initially clean w-ZnO(10-10) with 0.7 nm⁻² O exchanged for S, 1.34 nm² slab cell; rev-vdW-DF2//r²SCAN+rVV10; shift of the vacuum level from the unmodified surface (against the potential deep in the slab): 0.09 eV
a-SiO2 with a surface OH coverage of 4.1 per nm², 1-hexyne adsorbed, in-plane cell area 1.45 nm²; HSE06-D3(BJ)//r²SCAN+rVV10 (remark: not checked against measurements; one patch of a glass that a learned potential made; the slab has a lower form); molecular adsorption energy (negative if bound): -1.02 eV
Si(100)-(2×1) with two H atoms per dimer, one at each end, In atom (in Cl3In; bonded to 3 Cl, and to Si of the surface) of reacted InCl3 (inserted into a surface Si-Si bond), coverage = 0.85/nm2; PBEsol ΔSCF on r²SCAN+rVV10 geometries (remark: its lab check passed, but had no case like this; its calibration, in a metal, may not carry over; other products may be lower); core-level In 3d5/2 binding energy (from the vacuum level of the adsorbate-free surface, calibrated to one measured line): 449.48 eV
zincblende SiGe (F-43m, no. 216), nickel interstitial migration, an ordered alloy, path: the lowest for long-range travel, charge 0; r²SCAN (remark: not checked against measurements); migration barrier at a hydrostatic volume change of -1.5%: 0.372 eV; migration barrier at a hydrostatic volume change of +1.5%: 0.425 eV; migration barrier at -2% biaxial strain in the (001) plane in the most favourable orientation: 0.333 eV; migration barrier at +2% biaxial strain in the (001) plane in the most favourable orientation: 0.420 eV; migration barrier at -1% strain under uniaxial stress along [110] in the most favourable orientation: 0.378 eV; migration barrier at +1% strain under uniaxial stress along [110] in the most favourable orientation: 0.403 eV
the Σ3 (111)[1-10] symmetric tilt grain boundary in bcc Mo, pulled along its normal at 0 K with the lateral lattice held, 30-site bicrystal 4.5 Å across at its narrowest with boundaries 14 Å apart, 520 eV cutoff, strain counted from the clean bicrystal's length; r²SCAN; distance between the Mo-Mo neighbours that the load stretches most (at 0% strain): 2.86 Å; radius of the largest void, to the nearest nucleus (at 0% strain): 2.1 Å
gaseous SiCl3OCH(CH2N(CH3)2)(CH3); PBE0-D3(BJ); dipole moment: 3.77 D; HOMO energy: -6.72 eV; computed HOMO-LUMO gap: 6.34 eV; zero-point energy: 470.0 kJ/mol; standard entropy at 298 K: 498 J/(mol K)
Mo vacancy on Si-terminated A15 Mo3Si(111), non-reconstructed surface, lowest-γ termination; PBEsol (remark: the same calculation in r2SCAN missed its lab check on pure metals' adatoms; this ideal face wouldn't be stable in equilibrium); migration barrier: 2.59 eV; activation energy of diffusion, formation plus migration (stoichiometric crystal at 300 °C): 2.90 eV
electron-impact cracking of Mo(OH)4 gas to Mo(OH)3⁺ + OH + 2e⁻; CCSD(T)//ωB97X-D3(BJ) (remark: not checked against measurements; a ground state's spin is unsure); thermochemical threshold energy at 0 K: 11.11 eV